Relaxed structures from a DFT study of an N vacancy near the interface of SiO2 on the polar faces of Al0.25Ga0.75N

They can include metastable forms and reference structures, such as a clean host or a free molecule. Learned potentials proposed many of the starting structures, and made any amorphous part.

A periodic cell (Al40Ga118H12N149O146Si66, charge -2, net moment 1 μB), relaxed in HSE06:
531
Lattice="11.0371 11.4701 0 -11.9201 11.4701 0 0.8757 -0.6175 24.9292" pbc="T T T"
N -9.175 8.831 0.445
N 2.317 8.83 0.45
N -2.997 7.173 0.538
N -3.412 18.638 0.464
N -6.857 11.06 0.603
N 4.632 11.058 0.582
N -2.07 4.157 0.69
N 3.301 5.709 0.716
N 0.164 6.442 0.706
N -6.062 7.929 0.704
N 5.433 7.922 0.683
N -2.508 15.615 0.677
N -5.674 16.353 0.736
N 2.859 17.174 0.725
N -0.27 17.902 0.708
N -0.718 9.554 0.848
N 7.793 10.316 0.839
N 0.602 14.852 0.848
N 5.803 16.355 0.752
N -1.155 21.028 0.837
N -1.1 1.132 0.929
N 1.039 3.389 0.853
N -3.698 10.325 0.879
N -10.035 11.88 0.871
N 1.455 11.884 0.859
N -1.54 12.595 0.933
N -4.691 13.367 0.872
N 6.791 13.37 0.866
N 3.7 14.151 0.942
N -7.781 14.156 0.953
Ga -7.387 9.295 1.231
Ga 4.106 9.293 1.217
Ga -3.882 16.869 1.237
Ga -1.614 19.174 1.225
Ga -0.317 4.697 1.348
Ga -3.449 5.395 1.28
Ga 1.927 7.027 1.269
Ga -1.18 7.705 1.253
Ga -4.266 8.512 1.339
Ga 7.233 8.502 1.293
Al -10.417 10.057 1.282
Al 1.063 10.06 1.273
Ga 6.359 11.551 1.348
Ga -8.173 12.313 1.329
Ga 3.313 12.309 1.321
Ga -0.756 16.155 1.34
Ga 1.489 18.493 1.273
Ga -2.46 2.391 1.411
Ga 2.794 3.967 1.428
Al 5.027 6.164 1.371
Al -1.984 10.847 1.447
Al 9.498 10.851 1.429
Ga -5.131 11.554 1.373
Ga -2.901 13.854 1.41
Ga 2.356 15.428 1.429
Al 4.582 17.633 1.388
Al 0.598 1.652 1.464
Al 0.162 13.114 1.46
Ga -6.006 14.634 1.5
Ga 5.47 14.631 1.503
N 1.981 7.004 3.245
N -1.196 7.71 3.22
N 7.176 8.472 3.235
N -7.363 9.219 3.226
N 4.12 9.219 3.206
N 1.113 9.973 3.187
N -3.872 16.908 3.22
N -1.63 19.18 3.197
N 0.676 21.444 3.195
N 0.638 1.64 3.321
N -0.299 4.687 3.288
N -3.437 5.438 3.257
N 5.016 6.207 3.266
N -4.313 8.476 3.276
N -2.024 10.783 3.313
N 9.463 10.79 3.296
N -5.14 11.55 3.314
N 6.344 11.554 3.291
N -8.185 12.318 3.292
N 3.297 12.315 3.279
N 0.197 13.102 3.318
N -2.937 13.864 3.346
N 8.545 13.872 3.347
N -0.738 16.148 3.278
N 4.575 17.677 3.284
N 1.545 18.472 3.254
N 2.816 3.99 3.357
N -6.003 14.665 3.406
N 5.475 14.667 3.407
N 2.38 15.454 3.355
Al 5.437 7.979 3.85
Ga -2.073 4.203 3.94
Al 3.269 5.743 3.906
Ga 0.177 6.476 3.889
Ga -2.955 7.212 3.911
Al -6.048 7.975 3.879
Al 2.396 8.75 3.873
Ga -0.682 9.491 3.869
Ga -3.807 10.267 3.929
Ga 7.676 10.266 3.892
Ga -6.898 11.011 3.93
Ga 4.585 11.012 3.916
Ga -9.962 11.791 3.88
Ga 1.522 11.784 3.881
Ga -1.584 12.582 3.93
Ga 9.893 12.589 3.928
Ga 0.605 14.894 3.949
Ga -2.516 15.668 3.92
Al -5.586 16.435 3.908
Al 5.886 16.43 3.939
Al 2.832 17.202 3.918
Ga -0.264 17.938 3.871
Ga -3.391 18.678 3.876
Al 1.953 20.217 3.886
Ga -1.124 20.961 3.852
Ga 1.039 3.434 3.953
Ga -4.7 13.336 3.973
Ga 6.779 13.341 3.967
Ga -7.79 14.121 3.951
Ga 3.693 14.111 3.957
N 3.24 5.747 5.8
N -6.052 8.009 5.782
N 5.436 8.011 5.75
N 2.422 8.723 5.782
N -0.69 9.494 5.806
N 7.65 10.299 5.833
N -9.969 11.802 5.819
N 1.512 11.79 5.813
N -5.575 16.425 5.794
N 5.894 16.419 5.827
N 2.807 17.201 5.814
N -0.236 17.904 5.836
N -3.371 18.696 5.818
N 1.978 20.193 5.807
N -1.125 20.97 5.792
N 1.007 3.439 5.878
N -2.018 4.208 5.878
N 0.205 6.444 5.853
N -2.942 7.232 5.855
N -3.843 10.296 5.877
N -6.871 10.996 5.887
N 4.615 10.995 5.867
N -1.591 12.566 5.854
N 9.893 12.58 5.856
N -4.718 13.296 5.9
N 6.767 13.307 5.89
N -7.797 14.111 5.884
N 3.688 14.097 5.883
N 0.574 14.899 5.869
N -2.462 15.668 5.858
Al 1.947 6.984 6.434
Al 4.155 9.236 6.432
Ga 9.451 10.773 6.43
Al 6.35 11.547 6.447
Al -0.718 16.147 6.448
Al 1.506 18.429 6.421
Ga -1.595 19.198 6.441
Ga 0.631 21.49 6.448
Ga 0.63 1.618 6.473
Ga 2.791 3.956 6.463
Al -0.279 4.695 6.471
Ga -3.39 5.449 6.53
Ga 5.025 6.228 6.474
Ga -1.159 7.731 6.48
Ga -4.29 8.492 6.505
Ga 7.203 8.497 6.455
Al -7.32 9.237 6.453
Ga 1.076 10.007 6.459
Ga -2.027 10.763 6.457
Al -5.141 11.543 6.487
Ga -8.21 12.302 6.482
Ga 3.266 12.294 6.501
Ga 0.19 13.073 6.468
Ga -2.923 13.851 6.455
Ga 8.551 13.861 6.466
Ga -6.01 14.647 6.485
Ga 5.458 14.631 6.526
Ga 2.361 15.397 6.481
Ga -3.824 16.918 6.503
Ga 4.583 17.696 6.513
N 1.957 6.97 8.331
N 4.208 9.202 8.328
N 6.367 11.563 8.316
N -0.722 16.118 8.324
N 1.514 18.405 8.316
N 0.671 1.574 8.411
N 2.821 3.914 8.392
N -0.275 4.67 8.353
N 5.077 6.206 8.44
N -1.185 7.747 8.416
N 7.186 8.466 8.395
N -7.28 9.213 8.36
N 1.086 10.046 8.391
N -10.388 10.082 8.407
N -2.022 10.743 8.384
N 9.472 10.762 8.354
N -5.148 11.56 8.377
N -8.234 12.343 8.432
N 3.246 12.31 8.443
N 0.214 13.029 8.386
N -2.934 13.838 8.365
N 8.553 13.851 8.379
N -6.044 14.68 8.431
N 2.395 15.344 8.408
N -3.868 16.894 8.449
N -1.609 19.225 8.379
N -3.434 5.426 8.471
N -4.332 8.464 8.46
N 5.431 14.656 8.473
N 4.637 17.693 8.493
Al -7.793 14.14 8.937
Ga -0.3 17.908 8.925
Ga 1.959 20.207 8.899
Ga 1.044 3.389 9.05
Ga -2.048 4.164 9.03
Ga 3.289 5.692 9.031
Ga 0.158 6.468 8.975
Ga 2.421 8.774 8.981
Ga -3.802 10.263 9.002
Ga 7.679 10.275 8.972
Ga -6.904 11.023 9.023
Ga 4.619 11.025 8.95
Al -9.952 11.83 9.041
Ga -1.592 12.553 8.97
Ga 9.885 12.566 8.96
Ga 6.783 13.329 9.042
Ga -4.7 13.364 9.017
Ga 0.607 14.825 9.036
Ga -2.486 15.615 9.01
Ga 2.862 17.11 9.043
Ga -2.95 7.221 9.116
Al 5.479 7.965 9.059
Ga -0.665 9.519 9.105
Al 1.506 11.789 9.079
Al 3.679 14.079 9.062
Al -5.587 16.405 9.122
Ga -3.375 18.692 9.069
Ga -1.125 20.994 9.051
Al -6.039 7.981 9.157
Al 5.89 16.39 9.156
O 4.836 10.819 10.809
N -7.831 14.184 10.772
N -0.257 17.934 10.843
N 1.935 20.141 10.828
N -2.028 4.115 10.941
N 0.215 6.501 10.9
N 2.475 8.736 10.93
N -3.788 10.275 10.917
N 7.767 10.257 10.86
N 1.349 11.759 10.899
N -1.676 12.577 10.866
N 9.88 12.587 10.858
N 3.654 14.143 10.877
N -2.478 15.556 10.918
N 1 3.306 10.996
N 3.223 5.724 11.004
N -2.945 7.225 11.046
N 5.491 7.951 10.965
N -6.948 11.005 11.011
N -9.924 11.847 10.997
N 6.842 13.31 10.97
N -4.68 13.369 10.96
N 0.544 14.754 10.966
N 2.787 17.18 11.009
N -3.321 18.674 11.003
N -1.06 21.034 11.044
N -6.123 8.059 11.142
N -0.669 9.522 11.072
N -5.591 16.371 11.085
N 5.897 16.394 11.099
Al 1.462 18.399 11.148
Al 1.939 7.01 11.242
Ga -0.263 4.69 11.549
Ga -10.285 10.027 11.531
Ga -2.026 10.804 11.499
Ga 9.464 10.82 11.491
Ga -5.12 11.566 11.508
Ga -8.115 12.457 11.477
Al 0.084 12.961 11.511
Al -2.916 13.827 11.548
Al 8.584 13.835 11.521
Ga -0.701 16.114 11.511
Al 0.55 1.533 11.56
Ga 2.762 3.903 11.638
Ga 7.275 8.507 11.581
Al -7.522 9.302 11.645
Al 4.228 9.269 11.585
Ga -6.098 14.539 11.573
Ga 5.394 14.511 11.569
Ga -3.744 16.86 11.632
Ga -3.317 5.402 11.686
Ga -4.249 8.527 11.69
Ga 1.168 10.047 11.728
Ga 6.444 11.538 11.746
Ga 2.33 15.302 11.651
Ga -1.55 19.186 11.704
Ga 5.003 6.218 11.766
Ga -1.145 7.736 11.751
Ga 4.544 17.654 11.81
Ga 3.114 12.379 12.175
O -6.865 13.486 13.049
O -8.774 9.642 13.102
O 0.191 0.913 13.161
H 2.813 3.788 13.163
O -0.261 12.494 13.161
O 5.114 13.67 13.178
O 8.869 13.66 13.221
H 2.221 15.401 13.174
O -0.569 16.638 13.241
H -1.349 19.334 13.222
O -0.132 5.145 13.295
H -1.033 7.789 13.277
O -5.006 11.419 13.282
O -2.673 13.625 13.251
O -2.815 5.315 13.422
O 7.45 8.949 13.354
O -3.254 16.738 13.365
O -3.976 8.945 13.458
O 1.639 9.663 13.479
O 4.916 6.137 13.602
Si 7.292 10.503 13.744
O 8.952 11.104 13.663
O 4.509 17.579 13.656
O -2.422 11.073 13.766
Si -1.658 12.591 13.947
Si 9.804 12.563 13.922
Si -3.991 10.442 14.032
Si -1.428 5.277 14.228
Si -1.865 16.738 14.168
O 3.213 7.824 14.612
Si -6.73 13.818 14.645
Si -8.462 9.348 14.714
Si 2.634 9.345 14.693
Si 4.804 13.944 14.713
O -5.571 14.976 14.733
O 3.912 10.358 14.819
Si 4.056 6.48 14.92
O -7.192 10.295 14.92
O 3.001 19.292 14.863
O 3.267 14.354 15.035
O 5.875 15.12 15.037
Si 3.743 17.865 15.04
O -1.87 18.066 15.14
O 2.94 5.308 15.199
O -1.393 6.574 15.247
O 6.561 10.625 15.189
O -8.193 14.265 15.174
O -1.774 15.53 15.233
O -1.349 4.04 15.268
O 2.5 16.831 15.275
O -0.881 1.48 15.454
O -4.592 10.514 15.55
O -1.307 12.988 15.48
O 1.135 3.253 15.632
O -6.257 12.614 15.61
O 5.048 12.644 15.636
Si 5.064 11.037 15.717
Si 2.647 3.83 15.789
O -9.656 9.602 15.784
O 0.7 14.791 15.758
Si 2.235 15.321 15.803
Si -6.107 11.03 15.856
O -4.225 17.127 15.859
Si -0.423 2.961 15.989
Si -0.873 14.471 16.014
Si -4.848 15.617 16.036
O -3.693 5.633 16.081
O 1.862 9.437 16.113
Si -3.026 18.192 16.239
O 4.962 6.652 16.31
Si 6.713 15.607 16.294
O -6.373 6.471 16.421
Si -2.498 6.713 16.397
O 8.576 8.317 16.458
O -2.868 8.295 16.618
O -1.058 21.18 16.6
O -3.837 14.552 16.714
O -0.627 9.706 16.777
O 7.743 14.48 16.806
O -6.05 15.809 17.11
Si 0.464 20.906 17.121
Si 0.868 9.386 17.344
Si 9.405 9.445 17.281
O 4.8 10.585 17.25
O 2.861 3.899 17.371
O -6.552 10.629 17.352
O 2.636 15.329 17.356
Si -2.075 9.442 17.451
O 8.503 10.774 17.544
O 5.621 15.737 17.486
O -0.808 3.028 17.581
Si 5.513 5.832 17.622
O -1.356 14.557 17.576
O -2.963 10.776 17.705
O -2.525 17.712 17.705
Si 5.182 17.25 17.827
O -1.968 6.266 17.865
O 0.574 19.443 17.864
Si -2.35 2.969 18.123
O 0.915 7.931 18.095
Si -2.917 14.488 18.053
O -10.117 10.566 18.216
O 1.318 10.54 18.409
O 6.847 6.342 18.454
O -4.535 6.346 18.648
O 4.332 5.679 18.709
Si 2.681 16.117 18.742
Si 3.081 4.649 18.756
Si 4.85 11.048 18.797
O 3.93 17.155 18.839
O -2.101 20.435 18.778
Si -6.58 11.039 18.908
Si 7.954 11.531 18.897
O -3.14 13.123 18.871
O 8.46 13.056 18.908
O 1.353 17.036 18.9
Si -3.566 17.307 18.877
Si -3.016 5.806 19.013
O -1.675 8.992 18.962
Si -3.51 11.569 19.025
O 3.942 12.379 19.038
O -3.405 15.697 19.033
O -2.816 4.19 19.102
O 1.789 5.556 19.11
O 6.373 11.477 19.064
O -7.483 12.377 19.084
Si 0.885 18.553 19.21
O -5.075 11.426 19.277
Si 1.346 7.08 19.409
O 4.405 9.783 19.741
Si -10.303 11.113 19.744
O 3.376 3.433 19.77
O -7.104 9.753 19.767
O 2.871 14.914 19.794
Si 1.197 11.118 19.916
O 2.067 1.18 19.973
O 2.102 19.292 19.968
O 2.603 7.849 20.064
Si 9.883 9.867 20.127
O 11.11 10.913 20.148
O 1.625 12.667 20.083
Si -8.369 13.331 20.061
Si 3.112 13.342 20.063
O 8.555 10.762 20.195
O -3.082 18.015 20.243
O -0.404 18.369 20.2
Si -1.583 9.902 20.302
O -2.841 10.899 20.343
O -2.557 6.476 20.403
O -0.314 10.884 20.407
O 0.107 6.927 20.456
Si -8.278 9.108 20.685
Si 3.283 9.149 20.736
O -9.423 10.247 20.786
O 2.163 10.299 20.915
Si -1.784 18.616 21
Si -1.311 7.16 21.167
O -1.918 20.211 21.259
O -1.533 8.745 21.411
O 3.965 13.378 21.433
O -7.593 13.354 21.476
O -6.147 11.211 22.107
O 5.365 11.217 22.09
O -7.878 8.643 22.196
O 3.686 8.686 22.251
O -1.848 17.94 22.502
Si -6.688 12.634 22.582
Si 4.819 12.638 22.565
O -1.367 6.498 22.673
O 5.366 4.212 23.217
O 1.607 7.305 23.244
O -5.374 8.637 23.181
O 6.173 8.636 23.173
O 4.922 15.674 23.231
O 0.008 4.284 23.288
O 2.768 4.701 23.346
O -0.451 15.771 23.279
O 2.325 16.166 23.348
O 1.114 18.78 23.259
O -1.263 1.928 23.385
O -2.69 4.109 23.395
O -4.092 6.25 23.427
O -5.492 13.417 23.35
O -1.69 13.385 23.373
O 6.003 13.419 23.355
O -3.134 15.557 23.379
O -4.512 17.728 23.39
O 1.552 0.869 23.509
O 4.685 6.618 23.545
Ga -5.469 10.378 23.545
Ga 6.031 10.376 23.528
O 1.106 12.322 23.501
Si 2.266 19.842 23.544
O -2.809 8.324 23.64
O 8.754 8.333 23.56
Si 2.742 8.376 23.557
O 10.348 10.351 23.626
O -3.724 10.9 23.597
O 7.777 10.905 23.573
O 4.228 18.084 23.556
Ga 1.205 5.574 23.683
Si -2.546 6.744 23.747
O -9.442 9.864 23.676
O 2.034 9.851 23.698
O -1.157 10.332 23.66
O -7.799 12.147 23.733
O 3.679 12.147 23.691
Ga -4.898 15.184 23.719
Ga 6.584 15.191 23.731
Ga 0.766 17.035 23.687
Si -2.956 18.217 23.655
Si -1.261 3.47 23.805
Si 4.216 5.08 23.847
Si 6.162 7.234 23.841
Si -1.702 14.927 23.792
Ga -0.193 0.596 23.883
Si -5.338 7.239 23.861
Ga -0.635 12.046 23.886
Si 3.772 16.544 23.857
Si -2.629 9.851 24.046
Si 8.878 9.855 24.003
Si -9.195 11.416 24.045
Si 2.292 11.411 24.031
H -0.33 20.508 24.748
H 1.941 2.754 24.759
H 0.098 9.03 24.759
H -3.851 12.709 24.779
H 7.632 12.725 24.772
H 1.508 14.214 24.754
H -6.816 13.568 24.87
H 4.668 13.567 24.859
